Formula	Space group	System	Theory	Remark	Width-normalised Sharvin conductance GSh/W [G₀/nm]	Ballistic conductance per unit cross-sectional area [×10¹⁵ S/m²]	(G_bal/A)/(G_bal/A)_bulk	Conductivity relative to bulk at the same constant relaxation time	Ballistic conductance normalised by that of the bare film for the same transport direction
Pt	Fm-3m	free-standing 0.68 nm thick (111) film, 3 atomic planes, ordered array of 7.5 O adatoms per nm² on the upper surface, at 300 K, current flow in the [1-21] direction	DFT (PBEsol)	not checked against measurements	8.80	1.01	0.464	0.325	0.556